Computed values

## Ga2ScIn3N6 [P1, triclinic]
HSE06 results
mixing enthalpy with respect to Imm2 GaIn2N3 and Imm2 GaSc2N3: -2.893 meV per atom

## Ga2Sc3InN6 [P1]
SOGGA11 results
remark: doubtful: it includes the strain energy of another functional's geometry
mixing enthalpy with respect to Imm2 GaIn2N3 and Imm2 GaSc2N3: -4.360 meV per atom